Computed values

TaW2 in P-3m1
functional: DFT (PBE)
electronic DOS in a window of about ±0.4 eV centered on the Fermi energy: 0.469 states/eV per atom

AlCMn3 in Pm-3m
functional: DFT (PBEsol)
electronic DOS in a window of about ±0.4 eV centered on the Fermi energy: 0.851 states/eV per atom
spin polarization near the Fermi level: -26.52 %
maximum site-projected spin moment: 1.131 Bohr magnetons
measured: ordered moment = 1.25 μB (perovskite type, for Mn)

ordered FeSe0.5Te0.5 in P-6m2
functional: DFT (PBE)
electronic DOS in a window of about ±0.4 eV centered on the Fermi energy: 1.051 states/eV per atom
spin polarization near the Fermi level: -43.94 %
maximum site-projected spin moment: 2.231 Bohr magnetons

CoFeNi in P3m1, zinc-on-cobalt substitution (Zn_Co), 25% Zn
functional: RPBE
electronic DOS in a window of about ±0.4 eV centered on the Fermi energy: 1.104 states/eV per atom
spin polarization near the Fermi level: -51.12 %
total spin magnetic moment of the cell: 16.77 Bohr magnetons
maximum site-projected spin moment: 2.410 Bohr magnetons

Se4Ti3 in P6_3/m, tellurium-on-selenium substitution (Te_Se) (4-fold site), 1 in 16
functional: r2SCAN meta-GGA
electronic DOS in a window of about ±0.4 eV centered on the Fermi energy: 0.601 states/eV per atom

Nb2CP in P63/mmc, neutral P vacancy, 32-atom cell
functional: r2SCAN meta-GGA
electronic DOS in a window of about ±0.4 eV centered on the Fermi energy: 0.365 states/eV per atom

CoNi3Si8 in Pm-3m, germanium-on-silicon substitution (Ge_Si), 1 in 16
functional: DFT (PBE)
electronic DOS in a window of about ±0.4 eV centered on the Fermi energy: 0.228 states/eV per atom

HfTiN2 in P-6m2, W substituting for Ti, 1 in 9
functional: DFT (PBEsol)
electronic DOS in a window of about ±0.4 eV centered on the Fermi energy: 0.300 states/eV per atom

Ge2Sn in P3m1
functional: TPSS
electronic DOS in a window of about ±0.4 eV centered on the Fermi energy: 0.079 states/eV per atom

ordered Ta0.5Nb0.5Ru3 in C2/m, neutral ruthenium vacancy (V_Ru) (next to 1 Nb, 8 Ru and 3 Ta), 32-atom cell
functional: r2SCAN meta-GGA
electronic DOS in a window of about ±0.4 eV centered on the Fermi energy: 1.005 states/eV per atom

ordered ReS1.5Se0.5 in Pm, phosphorus-on-selenium substitution (P_Se), 1 in 4
functional: DFT-LDA
electronic DOS in a window of about ±0.4 eV centered on the Fermi energy: 0.308 states/eV per atom

BGa3P3Sb in Pmm2
functional: r2SCAN meta-GGA
electronic DOS in a window of about ±0.4 eV centered on the Fermi energy: 0.045 states/eV per atom

Ge2Si2TaW in Cm
functional: r2SCAN meta-GGA
electronic DOS in a window of about ±0.4 eV centered on the Fermi energy: 0.241 states/eV per atom
energy of mixing ΔE_mix (reference states: WGeSi and TaGeSi, both in space group Cm): 0.498 meV/atom

C3GeSi4 in P-43m
functional: DFT-LDA
remark: doubtful
electronic DOS in a window of about ±0.4 eV centered on the Fermi energy: 0.113 states/eV per atom

N7Nb2Ti5 in C2/m
functional: DFT (PBE)
electronic DOS in a window of about ±0.4 eV centered on the Fermi energy: 0.441 states/eV per atom

ordered Nb0.5Ta0.5Al3 in Cmmm
functional: WC
electronic DOS in a window of about ±0.4 eV centered on the Fermi energy: 0.179 states/eV per atom

HfZrH4 in Imma, neutral H vacancy (next to 6 H, 3 Hf and 1 Zr), 24-atom cell
functional: r2SCAN meta-GGA
electronic DOS in a window of about ±0.4 eV centered on the Fermi energy: 0.215 states/eV per atom

Ga5Pd in I4/mcm
functional: r2SCAN meta-GGA
remark: doubtful
electronic DOS in a window of about ±0.4 eV centered on the Fermi energy: 0.214 states/eV per atom

Mo2NbTi in C2/m
functional: r2SCAN meta-GGA
electronic DOS in a window of about ±0.4 eV centered on the Fermi energy: 0.993 states/eV per atom

Al2Cu in P-3m1, Fe substituting for Cu, 1 in 9
functional: r2SCAN meta-GGA
electronic DOS in a window of about ±0.4 eV centered on the Fermi energy: 0.276 states/eV per atom
spin polarization near the Fermi level: -13.63 %
total spin magnetic moment of the cell: 1.996 Bohr magnetons
maximum site-projected spin moment: 2.357 Bohr magnetons

GePd3Pt3Si2 in Amm2
functional: DFT (PBEsol)
electronic DOS in a window of about ±0.4 eV centered on the Fermi energy: 0.208 states/eV per atom

Ag5Al5Cu2 in P3m1
functional: optB86b-vdW
electronic DOS in a window of about ±0.4 eV centered on the Fermi energy: 0.355 states/eV per atom

N6Nb3Ta2Zr in Amm2
functional: LAK
electronic DOS in a window of about ±0.4 eV centered on the Fermi energy: 0.280 states/eV per atom

S3SeTaW, bromine-on-selenium substitution (Br_Se) in a sheet, 25% Br
functional: r2SCAN meta-GGA
electronic DOS in a window of about ±0.4 eV centered on the Fermi energy: 0.358 states/eV per atom

C3Hf4N in R-3m, sulfur-on-carbon substitution (S_C) (site 2 of 2), 1 in 12
functional: DFT (PBE)
electronic DOS in a window of about ±0.4 eV centered on the Fermi energy: 0.210 states/eV per atom

Mg10InAs in Amm2, Cd substituting for Mg (site 6 of 7), 10% Cd
functional: r2SCAN meta-GGA
electronic DOS in a window of about ±0.4 eV centered on the Fermi energy: 0.369 states/eV per atom

C2GePb3 in P3m1, boron-on-carbon substitution (B_C) (site 2 of 2), 12.5% B
functional: r2SCAN+rVV10
electronic DOS in a window of about ±0.4 eV centered on the Fermi energy: 0.177 states/eV per atom

Ta4MnS8 in P63/mmc, neutral Ta vacancy (site 2 of 2), 26-atom cell
functional: DFT (PBE)
remark: doubtful
electronic DOS in a window of about ±0.4 eV centered on the Fermi energy: 0.413 states/eV per atom
spin polarization near the Fermi level: 24.69 %

C2MoSi in P3m1, nitrogen-on-carbon substitution (N_C) (next to 4 Mo), 1 in 16
functional: revPBE
electronic DOS in a window of about ±0.4 eV centered on the Fermi energy: 0.363 states/eV per atom

NiCu2 in Fmmm
functional: DFT (PBEsol)
electronic DOS in a window of about ±0.4 eV centered on the Fermi energy: 0.731 states/eV per atom

FeLiP in P4/nmm, manganese-on-iron substitution (Mn_Fe), 1 in 8
functional: DFT (PBEsol)
electronic DOS in a window of about ±0.4 eV centered on the Fermi energy: 0.521 states/eV per atom
spin polarization near the Fermi level: -10.39 %
total spin magnetic moment of the cell: 1.397 Bohr magnetons
maximum site-projected spin moment: 1.294 Bohr magnetons

Al3Zn2 in C2/m, indium-on-zinc substitution (In_Zn), 1 in 14
functional: DFT (PBEsol)
electronic DOS in a window of about ±0.4 eV centered on the Fermi energy: 0.358 states/eV per atom